Simulation summary

LDA gives a neutral Ge-on-Co antisite in Co2GaGe (Fm-3m) (32-atom cell, from the pure elements) (remark: doubtful) a formation energy of 3.19 eV.

rVV10 gives a neutral Te monovacancy (V_Te) in monoclinic CoTeBr (Cm) (36-atom cell, from the pure elements) (remark: doubtful: it relaxed to a cell whose proportions differ from the given one's by over 8%) a formation energy of 2.19 eV.

r2SCAN+rVV10 gives a neutral I monovacancy (V_I) (site 3 of 4) in orthorhombic MoI3 (Pmmn) (32-atom cell, Mo-rich) a formation energy of 2.04 eV.

PBEsol predicts that a neutral Ni monovacancy (V_Ni) (5-fold site) in tetragonal CeNi2As2 (P4/nmm) (30-atom cell, from the pure elements) has a formation energy of 0.89 eV.

r2SCAN+rVV10 gives a neutral H interstitial defect (H_i) in rhombohedral Mg3MoO6 (R-3) (40-atom cell, from the pure elements) (remark: doubtful: it includes the strain energy of another functional's geometry) a formation energy of 0.29 eV.

PBEsol gives a neutral Zn monovacancy (V_Zn) in rhombohedral LaZnPS (R-3m) (32-atom cell, from the pure elements) (remark: doubtful) a formation energy of 2.30 eV.

HSE06 gives a neutral Pd vacancy in Y2Pd2Ga3 (C2/m) (28-atom cell, from the pure elements) (remark: doubtful: it includes the strain energy of another functional's geometry) a formation energy of 2.37 eV.

PBEsol predicts that a neutral B monovacancy (V_B) in orthorhombic GaAl2BAs4 (Pmm2) (64-atom cell, from the pure elements) has a formation energy of 1.34 eV.

PET-OMat-S (machine-learned potential) predicts that a neutral Pd vacancy (next to 2 Au, 6 Pd and 4 Zn) in Pd5Au2Zn2 (C2/m) (36-atom cell, from the pure elements) has a formation energy of 0.93 eV.

r2SCAN gives a neutral Ga monovacancy (V_Ga) in rhombohedral GaP (R-3m) (28-atom cell, P-rich) a formation energy of 2.52 eV.

optPBE-vdW predicts that a neutral O interstitial in Ir4Zn3Si (I4/mmm) (32-atom cell, from the pure elements) (remark: doubtful: it includes the strain energy of another functional's geometry) has a formation energy of 1.90 eV.

PBEsol predicts that a neutral In monovacancy (V_In) in tetragonal MgIn2Ga9 (P4/mmm) (24-atom cell, from the pure elements) has a formation energy of 0.35 eV.

HSE06 predicts that neutral interstitial S (S_i) in orthorhombic Sc5PS4 (Immm) (30-atom cell, from the pure elements) (remark: doubtful: it includes the strain energy of another functional's geometry) has a formation energy of 2.60 eV.

r2SCAN predicts that a neutral Sb monovacancy (V_Sb) (10-fold site) in triclinic Au5Ag2In6Sb2 (P1) (30-atom cell, from the pure elements) (remark: doubtful: it includes the strain energy of another functional's geometry) has a formation energy of 0.73 eV.

HSE06 gives a neutral Zn monovacancy (V_Zn) (site 3 of 4) in monoclinic HfZr2NbZn8 (Cm) (36-atom cell, from the pure elements) (remark: doubtful: it includes the strain energy of another functional's geometry) a formation energy of 2.05 eV.

LDA predicts that a neutral Nb monovacancy (v_Nb) in tetragonal NbVGe2Sb2 (P4mm) (24-atom cell, from the pure elements) (remark: doubtful: it includes the strain energy of another functional's geometry) has a formation energy of 2.41 eV.

PBEsol gives a neutral W-on-Al antisite defect (W_Al) (next to 6 Al and 6 Ti) in trigonal Ti3WAl2C2 (P3m1) (32-atom cell, from the pure elements) a formation energy of 2.22 eV.

PBEsol predicts that a neutral Ga monovacancy (V_Ga) in orthorhombic AgCu2GaS4 (Pmn21) (32-atom cell, from the pure elements) has a formation energy of 3.58 eV.

r2SCAN+D3(BJ) gives a neutral Ga monovacancy (V_Ga) (site 1 of 5) in trigonal In3Ga5TeSe7 (P3m1) (48-atom cell, from the pure elements) a formation energy of 3.19 eV.

revTPSS gives a neutral B interstitial defect (B_i) in rhombohedral Be17Ta2 (R-3m) (38-atom cell, Be-rich) (remark: doubtful: it includes the strain energy of another functional's geometry) a formation energy of 1.73 eV.

r2SCAN+D3(BJ)-ATM gives a neutral Ag monovacancy (V_Ag) (site 1 of 2) in rhombohedral NaAg2SbBr6 (R3) (30-atom cell, from the pure elements) a formation energy of 1.06 eV.

HSE06 gives a neutral As monovacancy (V_As) (site 2 of 2) in orthorhombic In4NAs3 (Amm2) (32-atom cell, from the pure elements) (remark: doubtful: it includes the strain energy of another functional's geometry) a formation energy of 1.38 eV.

PET-OMat-S (machine-learned potential) gives a neutral N interstitial in Nb8Mn (I4/mmm) (27-atom cell, Mn-rich) a formation energy of -2.10 eV.

HSE06 gives a neutral O interstitial in CrNiGe (Cmcm) (24-atom cell, from the pure elements) (remark: doubtful: it includes the strain energy of another functional's geometry) a formation energy of 1.17 eV.

MS0 gives a neutral Sb-on-As antisite in Al4AsSb3 (P3m1) (72-atom cell, from the pure elements) (remark: doubtful: it includes the strain energy of another functional's geometry) a formation energy of 0.53 eV.

LDA gives a neutral Sn vacancy in SnZrCl6 (R-3) (32-atom cell, from the pure elements) (remark: doubtful: it includes the strain energy of another functional's geometry) a formation energy of 3.56 eV.

HSE06 gives a neutral O monovacancy (V_O) in orthorhombic Sc3InO2 (Pmmn) (24-atom cell, from the pure elements) (remark: doubtful: it includes the strain energy of another functional's geometry) a formation energy of 6.21 eV.

PBEsol gives a neutral Zr monovacancy (V_Zr) (next to 3 C and 3 N) in monoclinic Hf2Zr3C2N3 (Cm) (30-atom cell, from the pure elements) a formation energy of 6.07 eV.

PBEsol predicts that a neutral Ca monovacancy (V_Ca) in orthorhombic CaPdNiAl5 (Imm2) (32-atom cell, from the pure elements) has a formation energy of 3.57 eV.

PET-OMAD-S (machine-learned potential) gives a neutral Li interstitial defect (Li_i) in trigonal NbW3Se5Te3 (P3m1) (36-atom cell, from the pure elements) (remark: doubtful: it includes the strain energy of another functional's geometry) a formation energy of -1.00 eV.

SevenNet-0 (machine-learned potential) predicts that a neutral Ti monovacancy (V_Ti) (next to 8 Al and 4 Ti) in monoclinic Ti3AgAl4 (P2/m) (32-atom cell, from the pure elements) has a formation energy of 1.78 eV.

PBEsol gives a neutral Ir vacancy in BaIr2BP (I4mm) (25-atom cell, from the pure elements) a formation energy of 2.37 eV.